First-principles data

compound & case & functional & remark & acidity constant pK_a at 25 °C \\
\hline
ionization equilibrium [CrO2(O2)(OH)]⁻ ⇌ H⁺ + [CrO3(O2)]²⁻ in water & ligand, in any protonation state: peroxide & r2SCAN-D4/SMD//B3LYP-D4 with 12 explicit outer waters & the same calculation in ωB97M-V/SMD missed its lab check; the method's mean absolute error on like measurements is 2.6 log units & 7.6 \\
solution equilibrium C2H5NO2 ⇄ C2H4NO2⁻ + H⁺ (solvent: water) & ligand, in any protonation state: glycinate & PBE0-D3(BJ)/SMD//B3LYP-D4 with no outer waters and a literature proton hydration energy & the same calculation in ωB97M-V/SMD missed its lab check; the method's mean absolute error on like measurements is 3.8 log units & 12.1 \\